According to PBEsol+DMFT, orthorhombic MgY2Ni2 in Immm, No. 71 (pressure: 1.5 GPa) has a largest lasting moment of a d shell in the paramagnet of 0.036 μB, a largest instantaneous moment of a d shell of 0.990 μB and a mass enhancement of the quasiparticles of 1.123.

At the PBEsol+DMFT level, tetragonal Zn3CoN in P4/mmm, No. 123 (uniaxial [001] strain of -2%) shows a largest lasting moment of a d shell in the paramagnet of 0.346 μB, a largest instantaneous moment of a d shell of 1.448 μB and a mass enhancement of the quasiparticles of 1.502.

At the PBEsol+DMFT level, monoclinic Hf2NiS4 in Cm, No. 8 shows a largest lasting moment of a d shell in the paramagnet of 0.035 μB and a largest instantaneous moment of a d shell of 0.987 μB.

According to PBEsol+DMFT, RuCu2 in Cmcm has a largest lasting moment of a d shell in the paramagnet of 0.330 μB, a largest instantaneous moment of a d shell of 1.557 μB and a mass enhancement of the quasiparticles of 1.281.

At the PBEsol+DMFT level, HfTiSe3Te in P3m1 shows a largest lasting moment of a d shell in the paramagnet of 0.116 μB, a largest instantaneous moment of a d shell of 1.455 μB and a mass enhancement of the quasiparticles of 1.122.

At the PBEsol+DMFT level, tetragonal ZrNi5As in P4/mmm, No. 123 (using the ZrPd5As cell parameters) shows a largest lasting moment of a d shell in the paramagnet of 0.092 μB, a largest instantaneous moment of a d shell of 1.040 μB and a mass enhancement of the quasiparticles of 1.537.

At the PBEsol+DMFT level, monoclinic Mg6NbV2Pb3 in C2/m, No. 12 (using the Mg6Ti2NbPb3 cell parameters) shows a largest lasting moment of a d shell in the paramagnet of 3.449 μB and a largest instantaneous moment of a d shell of 3.642 μB.

At the PBEsol+DMFT level, delafossite PdCoO2 (uniaxial [0001] strain of +0.5%) shows a largest lasting moment of a d shell in the paramagnet of 0.058 μB, a largest instantaneous moment of a d shell of 1.033 μB and a mass enhancement of the quasiparticles of 1.233.

According to PBEsol+DMFT, orthorhombic Ta2TiC3 in Immm, No. 71 has a largest lasting moment of a d shell in the paramagnet of 0.045 μB, a largest instantaneous moment of a d shell of 1.507 μB and a mass enhancement of the quasiparticles of 1.034.

At the PBEsol+DMFT level, tetragonal CaMo2O4 in I4_1/amd, No. 141 (uniaxial [100] strain of +3.6%) shows a largest lasting moment of a d shell in the paramagnet of 1.733 μB and a largest instantaneous moment of a d shell of 2.227 μB.

According to PBEsol+DMFT, monoclinic TiSnSe4 in C2/m, No. 12 has a largest lasting moment of a d shell in the paramagnet of 0.048 μB, a largest instantaneous moment of a d shell of 1.453 μB and a mass enhancement of the quasiparticles of 1.021.

At the PBEsol+DMFT level, CrAs2 in P-6m2 shows a largest lasting moment of a d shell in the paramagnet of 0.177 μB and a largest instantaneous moment of a d shell of 2.029 μB.

According to PBEsol+DMFT, trigonal HfMoSe2Te2 in P-3m1, No. 164 (using the HfZrSe2Te2 cell parameters) has a largest lasting moment of a d shell in the paramagnet of 0.671 μB, a largest instantaneous moment of a d shell of 2.026 μB and a mass enhancement of the quasiparticles of 1.598.

According to PBEsol+DMFT, Sr4NiPtCu2P4 in Imm2 has a largest lasting moment of a d shell in the paramagnet of 0.084 μB, a largest instantaneous moment of a d shell of 0.925 μB and a mass enhancement of the quasiparticles of 1.126.

According to PBEsol+DMFT, orthorhombic TaNi2Al in Immm, No. 71 has a largest lasting moment of a d shell in the paramagnet of 0.058 μB, a largest instantaneous moment of a d shell of 1.018 μB and a mass enhancement of the quasiparticles of 1.196.

At the PBEsol+DMFT level, cubic Co4Ti3Al in Im-3m, No. 229 shows a largest lasting moment of a d shell in the paramagnet of 0.388 μB, a largest instantaneous moment of a d shell of 1.608 μB and a mass enhancement of the quasiparticles of 1.609.